Formula & Symmetry & System & Method & Remark & Result \\
\hline
(001) SrSiO3 surface & P2_12_12_1 & O termination above Sr & r²SCAN & - & energy of occupied surface states above the valence band maximum 0.43 eV; unoccupied surface-state depth (Ec − Ess) 0.18 eV; azimuthally averaged tensile surface stress 0.7 N/m \\
CaF2 & Fm-3m & La on Ca's site next to a vacancy of F & HSE & - & magnetic moment (q = +1) 1 Bohr magnetons; magnetic moment (q = 0) 0 Bohr magnetons; magnetic moment (q = -1) 1 Bohr magnetons; magnetic moment (q = -2) 2 Bohr magnetons \\
(100) double perovskite UMgBa2O6 surface & - & Ba2O2 termination above MgUO4, from the bulk band edges & r²SCAN & - & ionization potential 4.4 eV \\
rock-salt LaP & Fm-3m & (110) surface, ending in LaP over LaP & r2SCAN+rVV10 & - & work function Φ 3.4 eV \\
ordered Cd0.5Zn0.5Se & Pmn2_1 & point defect Cd_Zn, in the growth environment that most promotes this defect & r2SCAN+rVV10 with HSE06 band edges & - & formation energy in the 0 charge state with the Fermi level at the valence band maximum 0.01 eV \\
KRbS & Pnma & point defect V_Rb, in the growth environment that most promotes this defect & r2SCAN+rVV10 with HSE06 band edges & further charges may be stable & formation energy for EF in the middle of the band gap 0.23 eV \\
(110) Au2SrO4 surface & I4_1/a & a half layer of Au termination above O & r²SCAN & - & computed surface band gap 1.21 eV \\
Ta9VO25 & I-4 & Cl on O's site, site 8g at 0.06 0.43 0.49 & r2SCAN with HSE06 band edges & - & ZPL (h⁺ capture at q = 0) 2.94 eV; reorganisation energy λ for hole capture by a centre of charge 0 1.06 eV; average phonon energy ⟨ħω⟩ for hole trapping at a defect of charge 0 82 meV; S (Huang–Rhys, lower bound) for h⁺ capture at q = 0 13.0; classical activation energy for non-radiative capture of a hole by the defect with charge 0 0.83 eV; photoluminescence peak energy for radiative recombination of a valence-band hole with the defect in charge state 0 1.88 eV \\
ordered Hf0.75Ti0.25O2 & P-1 & O vacancy (V_O) diffusion, ion charge: -2, path: the easiest that leads in all three directions & r2SCAN on a learned potential's paths & - & energy barrier for 3D migration 0.97 eV \\
(110) GaBaSbO5 surface & C2/c & O termination above Ba, from the bulk band edges & HSE & - & electron affinity (EA) 3.2 eV \\
CH3CsN2O & P2_12_12_1 & neutral point defect V_Cs, cesium-rich environment & r2SCAN+rVV10 & - & defect formation enthalpy ΔHf 4.9 eV \\
(102) BeCd3S4 surface & I-42m & S termination above Cd3BeS2, from the bulk band edges & HSE & - & ionization potential 6.7 eV \\
Rb2Se2 & P-62m & As on Se's site, site 4h at 1/3 2/3 0.2 & DD-RSH-CAM & - & (+/0) donor level above the valence band 1.37 eV; (+/0) donor level below the conduction band 1.85 eV; (0/-) acceptor level above the valence band 2.95 eV; (0/-) acceptor level below the conduction band 0.28 eV \\
(10-11) Ga2CaAs2 surface & R-3m & a half layer of Ca termination above As, from the bulk band edges & r²SCAN & - & electron affinity (EA) 2.4 eV \\
Y6WO12 & R-3 & W on Y's site & HSE & - & (3+/2+) triple donor level above the valence band 3.17 eV; (3+/2+) triple donor level below the conduction band 1.37 eV; (2+/+) double donor level below the conduction band 1.21 eV; (+/0) donor level above the valence band 3.65 eV; (+/0) donor level below the conduction band 0.88 eV \\
(110) C15 Pt2La surface & - & a half layer of LaPt termination above Pt & r²SCAN & - & work function Φ 2.9 eV \\
ordered CaGe0.5Si0.5N2 & I-4 & point defect O_N & r2SCAN with HSE06 band edges & - & spectral width of the emission at T = 300 K (h⁺ capture, initial q = -1) 0.64 eV \\
SrAg2SiSe2S2 & C2 & (100) surface, ending in Ag over SeS, from the bulk band edges & HSE & - & electron affinity (EA) 3.6 eV \\
rutile GeO2 & P4_2/mnm & Al_Ge–Sb_Ge complex & HSE & shallow levels aren't counted & stable charge state for all Fermi levels in the gap 0 e \\
C & Fd-3m & point defect V_C & r2SCAN with HSE06 band edges & - & (-/2-) double acceptor level below the conduction band 0.46 eV \\
Ag2Sn3Se4 & C2/m & (001) surface, ending in Ag over Se & r2SCAN+rVV10 & - & surface energy γ 0.5 J m⁻² \\
MoCu2Se4 & P-42m & point defect As_Se, in the growth environment that most promotes this defect & r2SCAN+rVV10 with HSE06 band edges & - & formation energy in the +1 charge state with the Fermi level at the valence band maximum 1.14 eV; formation energy in the 0 charge state with the Fermi level at the valence band maximum 1.28 eV; formation energy in the -1 charge state with the Fermi level at the valence band maximum 2.16 eV \\
(103) Pt2Co surface & I4/mmm & Pt2Co termination above Pt2Co & r²SCAN & - & perpendicular relaxation of the outermost platinum atoms away from the slab's central plane 0.00 Å; perpendicular relaxation of the outermost cobalt atoms away from the slab's central plane -0.05 Å \\
ordered TiGe1.5Si0.5 & Pmma & gallium dissolved at low concentration & r²SCAN & it replaces Si; with a chemical potential of -0.27 eV for the replaced atom & dissolution energy from the elemental solute -0.52 eV \\
NbLa3O7 & Cmcm & point defect V_O, Wyckoff site 16h, x = 0.12, y = 0.31, z = 0.53 & HSE & further charges may be stable; The perfect crystal gains by a distortion that a defect or a carrier set off in another calculation, so it is probably unstable at 0 K, and these numbers are for the undistorted form & (2+/+) double donor level above the valence band 3.79 eV; (2+/+) double donor level below the conduction band 0.56 eV \\
2H-MoS2 & P6_3/mmc & point defect H_i & r²SCAN & - & (+/0) donor level above the valence band 0.66 eV; (0/-) acceptor level above the valence band 0.85 eV \\
reidite (ZrSiO4) & - & point defect N_O & r2SCAN with HSE06 band edges & - & number of unpaired electrons in the +3 charge state 0.00; number of unpaired electrons in the +2 charge state 1; number of unpaired electrons in the +1 charge state 0.00; number of unpaired electrons in the 0 charge state 1; number of unpaired electrons in the -1 charge state 0.00 \\
kyanite (Al2SiO5) & - & point defect Si_i, in the growth environment that most promotes this defect & r2SCAN with HSE06 band edges & - & formation energy in the -2 charge state with the Fermi level at the valence band maximum 21.26 eV \\
MoHoB4 & Pbam & point defect Al_B, Wyckoff site 4h, x = 0.21, y = 0.81, z = 0.5, growth conditions giving the lowest defect formation energy & r2SCAN with HSE06 band edges & - & formation energy for EF in the middle of the band gap 2.35 eV \\
(101) ZnPd2CaSr surface & Imm2 & Zn termination above Ca and, on the other side, Sr termination above 2 Pd & r²SCAN & - & γ_avg 0.89 J m⁻²; isotropic part of the mean tensile surface stress 1.3 N/m \\
Al2GaP3 & Cc & point defect V_P, 4a (0.37, 0.42, 0.13), allowed μi giving the lowest defect ΔHf & r2SCAN with HSE06 band edges & further charges may be stable & formation energy in the -3 charge state with the Fermi level at the valence band maximum 9.62 eV \\
AgYSe2 & P2_12_12_1 & point defect Zr_Y & DD-RSH-CAM & - & (+/0) donor level above the valence band 1.57 eV; (+/0) donor level below the conduction band 0.76 eV; (0/-) acceptor level above the valence band 2.23 eV; (0/-) acceptor level below the conduction band 0.09 eV \\